At the rVV10 level, VMoTe4 (P-6m2) (-1.5% uniaxial strain along [1-100]) shows a theoretical band gap E_g of 0.00 eV.